clean InP(110), reaction H2S(g) → SH* + H* (dissociative adsorption; SH goes to the In atom and H to the P atom) at two top atoms that surface each other across a trough (bare In and bare P), 1.47 nm² cell / r2SCAN+rVV10 (remark: charges from the smooth valence density) / effective Bader charge at the TS geometry of the In atom taking part in the reaction: 0.96 e / effective Bader charge at the TS geometry of the P atom taking part in the reaction: -0.75 e / effective Bader charge at the TS geometry of the S atom taking part in the reaction: -0.34 e / effective Bader charge at the TS geometry of the H atom taking part in the reaction: 0.14 e